DFT results

## cinnabar-type HgSe
HSE results
theoretical E_gap: 1.42 eV
observed: HgSe (F-43m): band gap 0.0 eV (zero-gap material)

## monoclinic Zn₃GeTe₂F₆ (space group C2, no. 5)
r²SCAN results
3d-projected electron count per Zn site in the occupied bands: 10
VBM-referenced center of mass of the occupied Zn 3d partial DOS: -5.97 eV
4s-projected electron count per Ge site in the occupied bands: 0.5
VBM-referenced center of mass of the occupied Ge 4s partial DOS: -9.65 eV
4p-projected electron count per Ge site in the occupied bands: 0.7
VBM-referenced center of mass of the occupied Ge 4p partial DOS: -6.75 eV